[HSE06 ΔSCF on r2SCAN+rVV10 geometries] clean surface of InGaZnO4 in the amorphous phase, surface Ga atom (bonded to 3 O, and to N of the adsorbate; 1.8 Å below the adsorbate-free surface's top heavy atom) beside intact adsorbed SiMe3(NHSiMe3), coverage 0.86 per nm² (remark: its lab check passed, but had no case like this; one small patch, and a learned potential made the glass; its calibration, in a metal, may not carry over; a bond of the surface opens): core-level Ga 2p3/2 binding energy (from the vacuum level of the adsorbate-free surface, calibrated to one measured line) = 1123.20 eV
[r2SCAN ΔSCF on r2SCAN+rVV10 geometries] GaN(10-10), with one F on each top Ga and one H on each top N, surface Ga atom (bonded to 4 N; 2.5 Å below the surface's top heavy atom; one of 6 alike) (remark: its lab check passed, but had no case like this; its calibration, in a metal, may not carry over): core-level Ga 2p3/2 binding energy (from the vacuum level, calibrated to one measured line) = 1123.97 eV